First-principles data

Within RPBE at r²SCAN's lattice, a defect pair of a H interstitial defect and a N monovacancy in β-trisilicon tetranitride (P6₃/m, No. 176) (charge -3, Cs symmetry, local vibrational mode: the highest of 2, mainly a stretch of Si-H) is found to have a harmonic vibrational wavenumber of 1699 1/cm.
Within rev-vdW-DF2, the band of the Si-O stretch of O bonded to Hf and Si (one mode per cell) at the reacting site before the step O-H* + O-Hf(NEtMe)3* → (O)2Hf(NEtMe)2* + HNEtMe (earlier: Hf(NEtMe)4 binds at O-H and loses NEtMe as HNEtMe) on amorphous SiO₂ with a surface OH density of 4.1 nm⁻² (cell covering 1.5 square nanometres) (remark: such values missed their lab check in r2SCAN+rVV10; one small patch, and a learned potential made the glass) is found to have an ω_harm of 949 1/cm.